When the gas-phase reaction Ru(CH2CHCHCH2)(PhEt) → Ru(CH2CHCHCH2) + PhEt (PhEt: ethylbenzene) is calculated with ωB97M(2)//PBE0-D3(BJ) (remark: not checked against measurements; far from the other functionals), the enthalpy of reaction at 298 K is 360.4 kJ mol⁻¹.